Computed values

Task: estimate the r2SCAN result for wolframite-type ZnWO4.
Answer: lattice thermal conductivity in its best direction at 300 K by the Boltzmann equation in r2SCAN 6.45 W/(m K)

Q: What does r2SCAN give for RuAl3 [P42/mnm]?
A: The energy of formation is -0.52 eV per atom.